Calculated properties

| crystal | space group | case | functional | remark | result |
|---|---|---|---|---|---|
| amorphous oxide with a metal composition of In:Ga:Zn = 1:1:4 | - | O atom (neighbours Zn at 1.84 Å (which has 3 O), Zn at 1.94 Å (4 O), Zn at 1.95 Å (4 O); 2.95 Å from the defect) at an O vacancy (charge +1; the missing O was bonded to 1 Ga and 3 Zn; nearest metals Ga at 1.7 Å, Zn at 1.7 Å, Zn at 2.2 Å, Zn at 2.6 Å and Zn at 2.9 Å) | r²SCAN | not checked against measurements; a learned potential made the glass; this form is never the stable one in HSE06 | isotropic component of the ¹⁷O hyperfine tensor -20.8 MHz; ¹⁷O hyperfine principal value (smallest in magnitude) -6.2 MHz; ¹⁷O hyperfine principal value (intermediate in magnitude) -6.5 MHz; principal value of A(¹⁷O) with the largest magnitude -49.6 MHz |
| amorphous In-Ga oxide (In:Ga = 3:1) | - | O atom (neighbours Ga at 1.86 Å (which has 4 O), In at 2.13 Å (5 O), In at 2.21 Å (5 O); 2.43 Å from the defect) at an O vacancy (charge +2; the missing O was bonded to 3 In and 1 Ga; nearest metals In at 2.2 Å, Ga at 2.3 Å, In at 2.3 Å, In at 2.8 Å and Ga at 3.1 Å), 1 eV broadening, energy scale calibrated to ZnO's measured peak | r²SCAN with a full core hole | such values missed their lab check; a learned potential made the glass | leading-edge position of the O K-edge XAS at σ_abs = 0.25 Mb 531.73 eV; centroid energy of the O K-edge absorption spectrum between 528 and 548 eV 538.29 eV; O K-edge NEXAFS peak position (1st of 2) 533.7 eV; energy position of oxygen K-edge XANES peak 2 of 2 538.7 eV |
| Mo(110), with half a layer of O in threefold hollows (2×1) | - | intact adsorbed C2H4, coverage 0.89 per nm² | r²SCAN on r²SCAN+rVV10 geometries | a bond of the surface opens | work function after adsorption 4.78 eV |
| 4H-carborundum | - | complex of a carbon vacancy and a silicon vacancy, 4H polytype, charge 0, spin 1, on the hexagonal site of Si and the quasi-cubic site of C, about Cs symmetry, nucleus: Si with 4 C at 1.83 to 1.91 Å, 1.83 Å from the atom with the most spin, mean of 2 alike, the 2nd highest in isotropic coupling's size of 3 such | HSE06 | the ground state is unsure; the isotropic part lacks core polarization | isotropic ²⁹Si hyperfine parameter A_iso 12.5 MHz; ²⁹Si anisotropic HFCC A_aniso (A∥ = A_iso + 2A_aniso) 0.14 MHz |
| amorphous oxide with a metal composition of In:Ga:Zn = 4:1:1 | - | In atom (bonded to 5 O; to 6 O without the defect; 2.54 Å from the defect) at an O vacancy (charge +2; the missing O was bonded to 4 In; nearest metals In at 2.3 Å, In at 2.3 Å, In at 2.5 Å, In at 2.6 Å and Ga at 3.7 Å) | r²SCAN | such values missed their lab check, which had only other elements; a learned potential made the glass | ¹¹⁵In NMR quadrupolar coupling parameter C_Q 106 MHz; asymmetry η_Q of the quadrupole coupling tensor 0.26 |
| hydroxylated α-cristobalite SiO2(101) (single silanols, 4.9 OH/nm²) | - | F atom (bonded to Ga) of intact adsorbed GaF3, surface coverage 0.61 nm⁻² | HSE06 ΔSCF on r²SCAN+rVV10 geometries | its lab check passed, but had no case like this | F 1s XPS binding energy referred to the vacuum level of the surface before adsorption and calibrated to a single measured peak 690.86 eV |
| 1 ML H(fcc)/Ru(0001) | - | H2 adsorbed, cell footprint 1.01 nm² | RPBE//r²SCAN+rVV10 | not checked against measurements | molecular adsorption energy, E(surface + molecule) − E(surface) − E(molecule) 0.02 eV |
| freestanding HfO2 membrane with (110) faces and 6 cation layers, derived from the tetragonal P42/nmc polymorph | - | indexed using lattice parameters 3.6, 3.6 and 5.2 Å, applied biaxial strain of +1.5%, nothing adsorbed, symmetry-restricted geometry | one-shot HSE06 on r²SCAN+rVV10 orbitals and geometries | this method missed its lab check; keeps its phase only while its symmetry is held; the k-mesh can miss a band edge | depth of the bulk valence band maximum below the average of the two surface vacuum levels 8.85 eV |
| W_Mo with an adjacent Te vacancy in freestanding single-layer 2H-MoTe2 | - | - | HSE06 | may be a broken-symmetry spin state; such sites, shapes and spins missed their lab check | net spin magnetic moment (q = +1) 3 μ_B |
| gaseous In(CF3)3 | - | name: tris(trifluoromethyl)indium | ωB97M-V//ωB97X-D3(BJ) | - | contribution of fluorine 2p atomic orbitals to the molecular orbital that loses an electron on vertical ionization 40 %; contribution of carbon 2p atomic orbitals to the molecular orbital that loses an electron on vertical ionization 27 %; contribution of indium 5p atomic orbitals to the molecular orbital that loses an electron on vertical ionization 15 %; contribution of carbon 2s atomic orbitals to the molecular orbital that loses an electron on vertical ionization 12 %; proportion of the orbital vacated on vertical ionisation lying outside the occupied shells of the free atoms 5 %; RMS radius of the orbital vacated by vertical ionization 2.2 Å |
| free pair of neutral silicon and argon atoms | - | most stable electronic state found, E = 0 for the dissociated atoms | scalar-relativistic r²SCAN | not checked against measurements | pair interaction energy at an interatomic distance of 0.45 Å 865.4 eV; pair interaction energy at an interatomic distance of 0.5 Å 642.0 eV; pair interaction energy at an interatomic distance of 0.6 Å 379.6 eV; pair interaction energy at an interatomic distance of 0.7 Å 243.7 eV; pair interaction energy at an interatomic distance of 0.8 Å 166.7 eV; pair interaction energy at an interatomic distance of 0.9 Å 116.5 eV |
| an adlayer of CN on Ni(111) | - | 0.85 nm² cell | r²SCAN+rVV10//rev-vdW-DF2 | not checked against measurements; the surface itself rearranges | Ē_f per adsorbate (θ = 5.9 nm⁻², zero of energy: CH4(g), NH3(g), H2(g)) 2.34 eV; Ē_f per adsorbate (θ = 7.1 nm⁻², zero of energy: CH4(g), NH3(g), H2(g)) 2.51 eV |
| the reaction 1/2 Ni2Si(s) + SiH2Cl2(g) → NiSi(s) + 1/2 SiCl4(g) + H2(g) | - | - | optB88-vdW//rev-vdW-DF2 | not checked against measurements | electronic energy of reaction -0.22 eV; reaction free energy ΔG(T = 200 °C, p_i = 1 bar for each gas) -0.40 eV; reaction free energy ΔG(T = 300 °C, p_i = 1 bar for each gas) -0.42 eV; reaction free energy ΔG(T = 400 °C, p_i = 1 bar for each gas) -0.45 eV |
| monoclinic indium gallium zinc oxide (InGaZnO4) | P2/m, No. 10 | complex of a fluorine-for-oxygen substitution and interstitial fluorine, Ga and Zn ordered in rows, charge +2, spin 1, on the O site with 2 Ga and 2 Zn at a mean 1.99 Å, about C1 symmetry, nucleus: O with 1 Ga at 1.90 Å and 2 Zn at 2.00 Å, 6.61 Å from the atom with the most spin | r²SCAN on HSE06 geometries | the defect's images may have set the spin's place; in a test radical the isotropic part was over 25% off the all-electron value | isotropic hyperfine interaction with the oxygen-17 nucleus -40.3 MHz; ¹⁷O anisotropic hfi parameter (A∥ − a)/2 -32.9 MHz |
| a-Si3N4 with 4.3 NH2/nm² and 4.3 NH/nm² | - | reaction [C2H2N3]* + MoCl5 → Cl* + [C2H2N3]MoCl4 at a full inhibitor layer of 1,2,4-triazole (bound by triazole + NH2* → C2H2N3* + NH3; 3.4 per nm²), less one molecule per cell,, 1.16 nm² slab cell, gas phase at 10 Pa | transition-state theory on r²SCAN+rVV10 | not checked against measurements; its edge-sharing tetrahedra may be unusually reactive; one patch of a glass that a learned potential made; the slab has a lower form; with estimated vibrations | log10(r_net / s⁻¹) per site at 250 °C, competing reactions neglected -6.8; log10(r_net / s⁻¹) per site at 400 °C, competing reactions neglected -4.5; log10(r_net / s⁻¹) per site at 550 °C, competing reactions neglected -3.9 |
| the reaction NiCl2* + SiH3* → NiCl* + SiH3Cl* on Ni/Si-terminated NiSi(111) | - | - | rev-vdW-DF2 | this method missed its lab check; a lower minimum lies just before the saddle; further bonds break past the saddle; the top lies below the separated reactants or products | E_a relative to separately adsorbed reactants 0.40 eV |
| bare Co(0001) surface | - | bis(cyclopentadienyl)cobalt adsorbed on a full inhibitor layer of aniline (bound by aniline → C6H6N* + ½ H2; 2.0 per nm²), less one molecule per cell,, cell footprint 1.47 nm² | r²SCAN+rVV10 | - | shortest hydrogen–cobalt distance, from the molecule to the surface 2.55 Å; vertical position of the precursor's Co atom relative to the topmost non-hydrogen atom of the unperturbed layer, positive above 2.3 Å; net Bader charge on the adsorbed molecule 0.25 e |
| the gas-phase reaction OCHNCO → NHCO + CO | - | - | transition-state theory on CCSD(T)//PBE0-D3(BJ) with Lindemann falloff | the same calculation in ωB97M-V missed its lab check on main-group rates | lg(k/s⁻¹) at 300 °C in 100 Pa of N2 -7.0 |
| gaseous Ti(SMe)4⁺ | - | doublet, rearranged, cation of: tetrakis(methanethiolato)titanium | ωB97X-D3(BJ) | - | minimum interatomic separation between Ti and S 2.198 Å |
| amorphous In2O3 | - | O atom (bonded to 3 In; to 4 In without the defect; 3.65 Å from the defect) at an O vacancy (charge 0; the missing O was bonded to 3 In; nearest metals In at 1.5 Å, In at 2.0 Å, In at 2.3 Å, In at 3.4 Å and In at 3.6 Å) | r²SCAN | not checked against measurements; a learned potential made the glass; it may ionize in a larger cell; with the core hole its sign may differ | O 1s XPS binding energy shift (initial-state approximation) referenced to the mean of all O sites in the defect-free film -0.18 eV; initial-state oxygen 1s core-electron binding energy minus that of the same atom without the defect -0.23 eV |
| an isolated pair of neutral He and La atoms | - | lowest electronic state found, relative to the separate atoms | scalar-relativistic LDA | not checked against measurements | pair interaction energy at an interatomic distance of 0.8 Å 63.75 eV; pair interaction energy at an interatomic distance of 0.9 Å 41.47 eV; pair interaction energy at an interatomic distance of 1 Å 27.76 eV; pair interaction energy at an interatomic distance of 1.1 Å 18.94 eV; pair interaction energy at an interatomic distance of 1.2 Å 13.01 eV; pair interaction energy at an interatomic distance of 1.3 Å 8.896 eV |
| a-GaZnO (Ga:Zn = 1:1) | - | Ga atom (neighbours O at 1.84, 1.86 and 1.87 Å; H at 1.57 Å; nearest metal Ga at 2.97 Å; 1.57 Å from the defect) at an O vacancy holding one H (charge -1; as H on metal; the missing O was bonded to 3 Ga; nearest metals Ga at 1.8 Å, Ga at 1.9 Å, Ga at 2.3 Å, Zn at 3.1 Å and Zn at 3.2 Å) | r²SCAN | not checked against measurements; a learned potential made the glass; metals trap two of the electrons, and in HSE06 such forms are almost never as stable as charge +1; without the cell's charged background, about 0.2 eV higher per unit of positive charge; with the core hole its sign may differ | Ga 1s XPS binding energy shift (initial-state approximation) referenced to the mean of all Ga sites in the defect-free film 0.09 eV; initial-state gallium 1s core-electron binding energy minus that of the same atom without the defect -0.09 eV |
| amorphous Si-O-C network in which 9% of the atoms are C and none are H (model stoichiometry Si42C10O64) | - | reaction Si-O + H2O → Si-OH + H-O of one molecule with one Si-O bond, breaking one 1.67 Å bond, chosen for its low saddle-point energy, between an attacked Si with 4 O ligands and a leaving O linking 2 Si at an angle of 133° | r²SCAN+rVV10 | this method missed its lab check on reaction energies; the glass is a bond-switching model | ΔG_r (T = 25 °C, p_i = 1 bar for every gas) -1.06 eV; ΔG_r (T = 400 °C, p_i = 1 bar for every gas) -0.44 eV; ΔG_r (T = 900 °C, p_i = 1 bar for every gas) 0.34 eV |
| an O vacancy with 2 N in place of 2 O beside it near the interface of amorphous Al2O3 on amorphous InGa3Zn2O8 | - | 0.7 Å into the amorphous Al2O3 from interface 1 | HSE06 | one site in one model; this method missed its lab check | trap energy E_T − E_V for the +3/+2 transition, with respect to the a-InGa3Zn2O8 valence band 1.74 eV |
| an isolated pair of neutral O and Rh atoms | - | lowest electronic state found | scalar-relativistic r²SCAN | - | E_HOMO at R = 0.45 Å -5.23 eV; E_HOMO at R = 0.5 Å -4.79 eV; E_HOMO at R = 0.6 Å -4.31 eV; E_HOMO at R = 0.7 Å -4.00 eV; E_HOMO at R = 0.8 Å -3.85 eV; E_HOMO at R = 0.9 Å -3.85 eV |
| chlorine atom replacing oxygen in a free-standing SnO monolayer | - | - | HSE06 | the same atoms are lower as another defect; such sites, shapes and spins missed their lab check | Cl height above the top atomic layer in charge state 0 0.67 Å; Bader partial charge on the Cl atom, cell charge 0 -0.73 e; net spin magnetic moment (q = -1) 0.0 μ_B; Cl–Sn bond length to the nearest neighbor (q = -1) 2.74 Å; Cl height above the top atomic layer in charge state -1 0.55 Å; Bader partial charge on the Cl atom, cell charge -1 -0.71 e |
| gaseous WI3 | - | - | ωB97M-V//PBE0-D3(BJ) | - | multiplicity of the most stable spin state 4 |
| cubic PdAl (210) surface | P213, No. 198 | outer planes as cut: Al/Pd/AlPd/AlPd at depths of 0.0/0.1/0.3/1.8 Å | optB88-vdW//rev-vdW-DF2 | not checked against measurements | surface energy γ 2.17 J/m² |
| amorphous In-Ga-Zn oxide (In:Ga:Zn = 1:3:2) | - | In atom (neighbours O at 2.08, 2.09, 2.13, 2.24 and 2.27 Å; nearest metal Ga at 2.99 Å; 2.59 Å from the defect) at an O vacancy (charge +1; the missing O was bonded to 3 In and 1 Ga; nearest metals Ga at 1.8 Å, In at 2.4 Å, In at 2.5 Å, In at 2.6 Å and Zn at 3.0 Å) | LAK on r²SCAN geometries | not checked against measurements; a learned potential made the glass; the isotropic part lacks core polarization; this form is never the stable one in HSE06 | isotropic ¹¹⁵In HFCC 76.0 MHz; ¹¹⁵In A-tensor principal value (smallest by absolute value) 72.0 MHz; second-strongest principal hyperfine coupling to the indium-115 nucleus 73.0 MHz; principal ¹¹⁵In hyperfine coupling constant of greatest magnitude 83.0 MHz |
| elemental rhodium (Rh) | - | substitutional manganese atom | RPBE | - | site-projected magnetic moment at the solute, μ_solute 3.2 μ_B; ΔM_tot (defective minus pristine cell) 2.1 μ_B |
| isolated Mo adatom on one Ru layer pseudomorphic with Cu(111) | - | - | PBEsol | the same calculation in r2SCAN+rVV10 missed its lab check on metal adatoms; the adatom is partly embedded, or the surface buckles under it; the added element's arrangement is assumed | E_ads (vs. isolated atom, negative = bound) -7.097 eV |
| wurtzite AlN with Zn on 4.17% of the cation sites and Hf on 4.17% of the cation sites | - | stress-free, one quasi-random Al44Zn2Hf2N48 cell | PBEsol | - | v_L along c at constant D 9.67 km/s |